Crystal & System & Functional & E$_{vac}$ − E$_F$ [eV] & experiment \\
\hline
hcp Na & (0001)-oriented surface, 9.3 Å film & PBEsol & 2.99 & Na (Im-3m): work function = 2.8 eV (approximate value) \\